Calculated properties

formula, symmetry, method, remark, ΔH_mix relative to Sr3MgNb2O9 (P-3m1) and Pb3MgNb2O9 (P-3m1) [meV/atom]
SrPb2MgNb2O9, P-3m1, PBE, doubtful: the cell and its end members may not have kept one structure, -2.789